Calculations on TlInF4 (thallium indium fluoride) (Cmcm) with r2SCAN, harmonic yield a lowest optical phonon at Γ (negative if imaginary) by r2SCAN of 24 cm⁻¹, a highest phonon at Γ without the LO shift by r2SCAN of 549 cm⁻¹, a lowest phonon among the waves that double the cell (negative if imaginary) by r2SCAN of 22 cm⁻¹, a most imaginary phonon (negative, or 0 if there is none) by r2SCAN of 0 cm⁻¹, a top of the phonon spectrum by r2SCAN of 577 cm⁻¹ and a mean phonon frequency by r2SCAN of 204 cm⁻¹.
With r2SCAN+rVV10, harmonic, we obtain for ordered In0.5Al0.5Te (I4/mcm) (element: In) a lowest optical phonon at Γ (negative if imaginary) by r2SCAN of -33 cm⁻¹, a highest phonon at Γ without the LO shift by r2SCAN of 343 cm⁻¹, a lowest phonon among the waves that double the cell (negative if imaginary) by r2SCAN of -27 cm⁻¹, a most imaginary phonon (negative, or 0 if there is none) by r2SCAN of -33 cm⁻¹ and a top of the phonon spectrum by r2SCAN of 347 cm⁻¹.